compound, symmetry, system, method, DOS within ~0.4 eV of E_F [states/eV per atom]
trigonal TaSiC2, P3m1, "vanadium on the Ta site (site 2 of 2), dopant: V, 25%", DFT (PBEsol), 0.288